Calculated properties

Compound, Space group, Theory, Remark, Result
rhombohedral ErTb3Li4S8, "R-3m, #166", r²SCAN, -, formation energy -2.12 eV per atom
monoclinic ZnPt3Ti2, "C2/m, #12", r²SCAN, -, mean Bader charge (Ti) 1.50 e; mean Bader charge (Pt) -1.13 e; mean Bader charge (Zn) 0.40 e
trigonal Au2ScAcGe2, "P-3m1, #164", HSE, -, calculated band gap 0.00 eV
orthorhombic AlIn2Pt2PdZr3, "Amm2, #38", r²SCAN, -, reflectance (450 nm) 50 %; reflectance (550 nm) 57 %; reflectance (633 nm) 58 %; reflectance (650 nm) 57 %
monoclinic TaHf5C6, "C2/m, #12", r²SCAN, "metallic, and in good metals electrons carry most of the heat", electronic thermal conductivity by Wiedemann Franz at 300 K 52 W/(m K); bulk over shear modulus 1.25; longitudinal sound speed 6.47 km/s; transverse sound speed 4.03 km/s; mean sound speed 4.44 km/s; Debye temperature 574 K; minimum lattice thermal conductivity 1.5 W/(m K)
hexagonal CuTb3GeSe7, "P63, #173", HSE, 4f levels left out, calculated band gap 2.07 eV
Ti5TaRh2, I4/mmm, r²SCAN, -, net magnetic moment 0.00 μB per atom
trigonal La2Cs2Te3S, "P3m1, #156", r²SCAN+rVV10, -, electron mass (in the ab plane) 0.56 m_e; electron mass (along c) 0.91 m_e